Computed values

When the Sc-N pair (Sc_{Ga}–Nᵢ) in gallium nitride (GaN) (net magnetization 2 μB (q = +1), 1 μB (q = 0)) is calculated with r2SCAN + one-dimensional multiphonon theory with HSE06 coupling (remark: from an extrapolated curve; other routes probably dominate; depends on where the coupling is taken; such values missed their lab check badly, and real capture can be far faster), the direct multiphonon capture cross-section at 300 K (electron capture at charge +1) is 4.8e-15 cm².
When Al on the Zr site in HZO (HfZrO₄) [#7] (net magnetization 1 μB (q = 0), 0 μB (q = -1)) is calculated with r2SCAN + one-dimensional multiphonon theory with HSE06 coupling (remark: the same atoms are lower as another defect; the host also self-traps holes; from an extrapolated curve; such values missed their lab check badly, and real capture can be far faster), the direct multiphonon capture cross-section at 300 K (hole capture at charge -1) is 3.3e-15 cm².